DFT results

intermetallic Au2GaAl2 [#36] by SevenNet-l3i5 (machine-learned potential) (remark: doubtful: it relaxed to a cell whose proportions differ from the given one's by over 8%; without LO-TO splitting) → maximum zone-center phonon frequency (no LO-TO splitting) 269 cm-1
TaW2S4Se2 [#8] by rev-vdW-DF2 → lattice parameter a 12.56 Å, lattice parameter b 3.272 Å, c lattice constant 9.794 Å, density ρ 8.025 g/cm3, average distance from each atom to its closest neighbor 2.450 Å, conventional-cell β 120.9 °